With PBEsol, we obtain for a single Co atom adsorbed at an A-type, square-microfaceted step of Mg(0001) (remark: the same calculation in r2SCAN+rVV10 missed its lab check on barriers; the adatom is metastable, as it's lower once it enters or rearranges the surface) a migration barrier on the upper terrace, by hopping of 0.069 eV, an activation energy for adatom hopping along the foot of the step of 0.718 eV, a step-down diffusion barrier via the hopping mechanism, relative to the upper-edge site of 0.608 eV, a Schwoebel barrier for hopping over the step edge (descent saddle less terrace saddle) of 0.539 eV, a step-edge exchange barrier for downward transport, referenced to the adatom at the upper edge of 0.069 eV and an excess energy of the exchange-descent transition state over the terrace-diffusion transition state of 0.000 eV.
With RPBE, we obtain for a single palladium adatom at a close-packed step of Ir(100) (remark: the same calculation in r2SCAN+rVV10 missed its lab check on barriers) a migration barrier on the upper terrace, by hopping of 0.753 eV, an activation energy for adatom hopping along the foot of the step of 0.501 eV, a step-down diffusion barrier via the hopping mechanism, relative to the upper-edge site of 0.912 eV and a Schwoebel barrier for hopping over the step edge (descent saddle less terrace saddle) of 0.110 eV.
Calculations on one adsorbed ruthenium atom at a step with a triangular microfacet (B type) on the (0001) surface of hafnium with RPBE (remark: the same calculation in r2SCAN+rVV10 missed its lab check on barriers; the adatom is metastable, as it's lower once it enters or rearranges the surface) yield a migration barrier on the upper terrace, by hopping of 0.224 eV, an activation energy for adatom hopping along the foot of the step of 0.119 eV, a Schwoebel barrier for hopping over the step edge (descent saddle less terrace saddle) of 1.361 eV and an excess energy of the exchange-descent transition state over the terrace-diffusion transition state of -0.016 eV.
Calculations on a single Nb adatom at a close-packed step of fcc Co(100) with r2SCAN+rVV10 (remark: this method missed its lab check on barriers; the adatom is metastable, as it's lower once it enters or rearranges the surface) yield a migration barrier on the upper terrace, by hopping of 0.423 eV, an activation energy for adatom hopping along the foot of the step of 0.222 eV, a step-down diffusion barrier via the hopping mechanism, relative to the upper-edge site of 0.851 eV, a Schwoebel barrier for hopping over the step edge (descent saddle less terrace saddle) of 0.450 eV, a step-edge exchange barrier for downward transport, referenced to the adatom at the upper edge of 0.446 eV and an excess energy of the exchange-descent transition state over the terrace-diffusion transition state of 0.044 eV.
With PBEsol, we obtain for one adsorbed zirconium atom at a step with a triangular microfacet (B type) on the (0001) surface of zinc (remark: the same calculation in r2SCAN+rVV10 missed its lab check on barriers; probably depends on the cell's size) a migration barrier on the upper terrace, by hopping of 0.920 eV.
With r2SCAN+rVV10, we obtain for a single Pd atom adsorbed at an A-type, square-microfaceted step of Cu(111) (remark: this method missed its lab check on barriers) a migration barrier on the upper terrace, by hopping of 0.066 eV, an activation energy for adatom hopping along the foot of the step of 0.385 eV, a step-down diffusion barrier via the hopping mechanism, relative to the upper-edge site of 0.831 eV, a Schwoebel barrier for hopping over the step edge (descent saddle less terrace saddle) of 0.750 eV, a step-edge exchange barrier for downward transport, referenced to the adatom at the upper edge of 0.273 eV and an excess energy of the exchange-descent transition state over the terrace-diffusion transition state of 0.192 eV.
With RPBE, we obtain for a single Mo adatom at a close-packed step of V(110) (remark: the same calculation in r2SCAN+rVV10 missed its lab check on barriers; the adatom is metastable, as it's lower once it enters or rearranges the surface) a migration barrier on the upper terrace, by hopping of 0.225 eV, an activation energy for adatom hopping along the foot of the step of 0.249 eV, a step-down diffusion barrier via the hopping mechanism, relative to the upper-edge site of 1.479 eV, a Schwoebel barrier for hopping over the step edge (descent saddle less terrace saddle) of 1.308 eV, a step-edge exchange barrier for downward transport, referenced to the adatom at the upper edge of 0.094 eV and an excess energy of the exchange-descent transition state over the terrace-diffusion transition state of -0.078 eV.